Computed values

SOGGA11 gives SrBeSbH (space group P3m1) a min. optical phonon freq. at Γ (imag. as negative) of 112.1 cm-1, a direction-averaged optical dielectric constant of 8.797, a long-wavelength refractive index n∞ averaged over polarisation directions of 2.966 and an optical anisotropy Δn (ne − no) of -0.364. GGA-PBEsol predicts that CdPb2S3 (cadmium lead sulfide) (space group Immm) (same cell size and shape as MgPb2S3) has a min. optical phonon freq. at Γ (imag. as negative) of 23.00 cm-1. PET-MAD-S 1.6 (machine-learned potential) predicts that CaYSeS (space group R3m) has a min. optical phonon freq. at Γ (imag. as negative) of 146.3 cm-1. r²SCAN gives Al2CS (space group P-4m2) a min. optical phonon freq. at Γ (imag. as negative) of 236.7 cm-1, a κl,avg (300 K) of 92.23 W/(m·K), a lattice contribution to the thermal conductivity normal to the c axis at 300 K of 104.7 W/(m·K), a c-axis κ_lat at 300 K of 67.32 W/(m·K) and an average κL at 300 K (isotopically pure) of 94.71 W/(m·K).